compound  space group  functional  remark  magnetic moment [μB per atom]
Na2Zn2O3  P41212  r2SCAN  -  0.00
SbPS4  P-1  r2SCAN+rVV10  -  0.00
Li2Sc3Cr3O6(CO3)4  P-1  HSE06  the magnetic order is undecided  0.00
monoclinic In3O4  C2/m  r2SCAN  -  0.00
orthorhombic Ir2NiO5  Pmn2_1  r2SCAN+U  -  0.00
orthorhombic Al4Si3  Pmma  r2SCAN  -  0.00
tetragonal AuCoV  P4/nmm  PBEsol  the magnetic order is undecided  0.00
orthorhombic YPON2  Pnma  r2SCAN  -  0.00